Calculated properties

| compound | symmetry | system | theory | remark | result |
|---|---|---|---|---|---|
| m-hafnium(IV) oxide | - | substitutional N impurity at the O site (NO), in its lowest form at each charge | HSE06 | the supercell may bias an open shell's anisotropy; its two charges lie on unlike sites or axes; not checked against measurements | ε(+2/-1) − E_VBM at ΔV/V = -1.5% (hydrostatic) 1.726 eV; ε(+2/-1) − E_VBM at ΔV/V = +1.5% (hydrostatic) 1.738 eV; Fermi level above EV at which the stable charge state changes between +2 and -1, with -2% biaxial strain in the (001) plane 1.795 eV; Fermi level above EV at which the stable charge state changes between +2 and -1, with +2% biaxial strain in the (001) plane 1.727 eV; defect level E(+2/-1) − Ev, uniaxially stressed along [100] to -1% strain 1.750 eV; defect level E(+2/-1) − Ev, uniaxially stressed along [100] to +1% strain 1.704 eV |
| gaseous SnF3(OH) | - | name: trifluoro(hydroxo)tin | CCSD(T)//ωB97X-D3(BJ) | not checked against measurements | IE_v 13.27 eV; IP_ad 12.20 eV; EA (vertical) 1.04 eV; EA_ad 1.97 eV; anion vertical detachment energy 3.71 eV |
| InGaZnO4 in a low-density amorphous state at 5.53 g/cm³ | - | O atom (of a hydroxyl; neighbours Zn at 1.87 Å (which has 4 O), Zn at 1.93 Å (4 O); H at 0.989 Å; 0.99 Å from the defect) at interstitial H (charge +1; as a hydroxyl; nearest metals Zn at 2.4 Å, Zn at 2.5 Å, Zn at 2.7 Å, In at 3.1 Å and Ga at 3.4 Å), 1 eV broadening, energy scale calibrated to ZnO's measured peak | r²SCAN with a full core hole | not checked against measurements; a learned potential made the glass; includes a lasting rearrangement of the glass | peak absorption cross section at the oxygen K edge (1st peak out of 2) 0.70 Mb; cross section at the 2nd of 2 maxima in the O K-edge NEXAFS 1.49 Mb |
| germanium-I | - | substitutional Rh dopant (RhGe) | r²SCAN with HSE06 band edges | an unsure finite-size correction; unreliable, as a larger cell changes the relaxation energy greatly; this method missed its lab check on levels | mean phonon energy Eph for capture of a hole by the -1 charge state 18 meV |
| Cl adsorbed on clean cubic TaN(100), coverage 7.8 nm⁻² | - | 0.77 nm² cell | r²SCAN+rVV10 | r2SCAN+rVV10's magnetism here may be an artefact; the starting surface has a lower form | work function 5.97 eV; work function change upon surface modification 2.85 eV |
| the reaction Ru(chd)(CO)3* → Ru(cyclo[CH2CHCHCHCHCH])(CO)3* + H* on Ru(0001) | - | chd: 1,3-cyclohexadiene | RPBE//rev-vdW-DF2 | this method puts whole depositions too far uphill | reaction energy with each species adsorbed separately 0.07 eV |
| Al1 Hf1 | Cmcm, #63 | randomly placed Hf vacancies, 6.2 per 100 lattice sites, or 12% of the Hf sites | PBEsol | - | minimum Hf–Hf nearest-neighbor distance 3.01 angstrom; closest Hf···Al contact 2.76 angstrom; minimum Al–Al nearest-neighbor distance 2.53 angstrom |
| an isolated pair of neutral Se and Pd atoms | - | lowest electronic state found, spin-unrestricted | scalar-relativistic r²SCAN | the basis may hold a barely bound electron too tightly | expectation value of the total spin-squared operator S² at r = 0.35 Å 1.00 |
| amorphous In-Ga oxide (In:Ga = 1:2) | - | O atom (bonded to 1 In and 3 Ga; 3.95 Å from the defect) at interstitial H (charge -1; as a hydroxyl; nearest metals Ga at 2.5 Å, In at 2.6 Å, Ga at 2.7 Å, In at 2.7 Å and In at 3.5 Å) | LAK on r²SCAN geometries | such values missed their lab check; a learned potential made the glass; metals trap two of the electrons, and in HSE06 such forms are almost never as stable as charge +1; includes a lasting rearrangement of the glass; the sign means little, as η is near 1 | oxygen-17 quadrupolar coupling C_Q 1.55 MHz |
| diamond cubic Si | Fd-3m | In on Si's site next to interstitial F, charge 0, atom: In with 1 F at 2.16 Å and 3 Si at 2.48 to 2.50 Å, part of the defect | r²SCAN ΔSCF | such values missed their lab check, which had only other elements; one k-point can split like atoms by about 0.3 eV | In 3d binding energy minus that of indium substituting for silicon in charge state -1 0.94 eV; initial-state component of the In 3d XPS chemical shift, referenced to indium substituting for silicon in the -1 charge state 0.73 eV; final-state component of the In 3d CLS (vs. In_Si with q = -1) 0.21 eV |
| atomic H adsorbed on GaAs(110), with one OH on each top Ga and one H on each top As | - | coverage 0.74 per nm², reacted: OH2 (with OH from the surface, unbound) | ωB97M-V//r²SCAN+rVV10 | not checked against measurements; the surface is metastable, as it has a lower form; other products may be lower | energy of reactive adsorption from the gas phase, negative for exothermic adsorption -1.45 eV |
| clean W(110) | - | reaction [C3H8N]* + HfCp(NMe2)3 → NMe2* + [C3H8N]Hf(C5H5)(NMe2)2* (HfCp(NMe2)3 = (cyclopentadienyl)tris(dimethylamido)hafnium) at a full inhibitor layer of trimethylamine (bound by NMe3 → C3H8N* + ½ H2; 3.4 per nm²), 1.48 nm² cell, gas at 10 Pa | transition-state theory on r²SCAN+rVV10 | not checked against measurements; from a constrained structure, not a true saddle; the final products' energy is unknown; with estimated vibrations | log₁₀ of the net reaction rate per surface site (s⁻¹) at 150 °C, side reactions ignored -36.5; log₁₀ of the net reaction rate per surface site (s⁻¹) at 250 °C, side reactions ignored -30.9; log₁₀ of the net reaction rate per surface site (s⁻¹) at 350 °C, side reactions ignored -27.0 |
| Si(111)–SiO2 interface model 2 | - | mean line of the regular Si atoms inside the Si in a stack | PBEsol ΔSCF on HSE06 geometries | one small model of the interface | Si 2p core-level binding energy referenced to the VBM of silicon and calibrated against one experimental peak 99.62 eV |
| pentatungsten trisilicide (W5Si3) | I4/mcm, #140 | W-on-Si antisite (WSi), site of multiplicity 8 and symmetry m.2m | RPBE + dilute-defect thermodynamics | not checked against measurements | Arrhenius formation energy at 300 °C at exact stoichiometry 0.36 eV; effective formation energy at 300 °C with 0.2 at.% excess Si 1.31 eV; effective formation energy at 300 °C with 0.2 at.% excess W 0.00 eV |
| Ga | Cmcm | (100) top surface, current in that plane and perpendicular to [001], single crystal with fully diffuse surfaces | r²SCAN + a Boltzmann size-effect model | the lattice has imaginary phonons at 295 K in one or more functionals | thin-film resistivity at 295 K and 5 nm thickness 15.5 μΩ·cm; thin-film resistivity at 295 K and 10 nm thickness 12.7 μΩ·cm; thin-film resistivity at 295 K and 20 nm thickness 11.4 μΩ·cm |
| amorphous Ga-Zn oxide (Ga:Zn = 1:1) | - | Ga atom (bonded to 4 O; 3.57 Å from the defect) at an O vacancy holding one H (charge +1; as H on metal; the missing O was bonded to 2 Ga and 2 Zn; nearest metals Zn at 1.8 Å, Zn at 2.0 Å, Ga at 2.5 Å, Zn at 3.0 Å and Ga at 3.0 Å) | HSE06 on r²SCAN geometries | such values missed their lab check; a learned potential made the glass | ⁷¹Ga NMR quadrupolar coupling parameter C_Q -13.9 MHz |